Computed values

bare GaN(10-10), reaction InMe3 → InMe2* + Me* (dissociative adsorption), 0.99 nm² supercell
functional: r2SCAN+rVV10
remark: charges from the smooth valence density
total Bader charge of the atoms that came from the gas, with the products adsorbed: 0.15 e

adsorbate-free bixbyite In₂O₃(111), etch step *InF2 + HF(g) → *InF2-F + H (on 1 O), where F is shared with In and In (HF splitting its H-F bond; once the site has reacted with 2 HF), 1.78 nm² surface cell
functional: r2SCAN+rVV10
remark: charges from the smooth valence density
total Bader charge of the gas-derived atoms in the adsorbed product state: -0.13 e

bare ZrO₂(1̄11) (monoclinic), reaction InMe3 → InMe2* + Me* (dissociative adsorption), 1.33 nm² supercell
functional: r2SCAN+rVV10
remark: charges from the smooth valence density
total Bader charge of the atoms that came from the gas, with the products adsorbed: 0.14 e

adsorbate-free (11̄02) surface of alpha-phase Al₂O₃, etch step PF3(g) → F (on 1 Al) + PF2 (on 2 Al and 1 O) (PF3 breaking its P-F bond), 1.22 nm² surface cell
functional: r2SCAN+rVV10
remark: the saddle covers only a later part of the step; charges from the smooth valence density
total QTAIM charge of the gas-derived atoms at the transition state: -0.16 e

clean AlN(112̄0) slab, reaction Zn(C2H5)2(g) → ZnC2H5* + C2H5* (dissociative adsorption; ZnC2H5 goes to the N atom and C2H5 to the Al atom) at two bonded surface atoms (bare Al and bare N), 1.07 nm² supercell
functional: r2SCAN+rVV10
remark: the path is probably at a poor site; charges from the smooth valence density
total Bader charge of the atoms that came from the gas, with the products adsorbed: -0.26 e

(101̄0)-oriented β-Si₃N₄ covered by NH₂ and NH species at respective areal densities of 4.5 and 4.5 per nm², etch step (*N)2SiF2 + HCl(g) → (*N)SiClF2 + *NH (HCl breaking the Si-N back bond; once the site has reacted with 1 HF), 1.32 nm² surface cell
functional: r2SCAN+rVV10
remark: the saddle covers only a later part of the step; charges from the smooth valence density
total QTAIM charge of the gas-derived atoms at the transition state: -0.26 e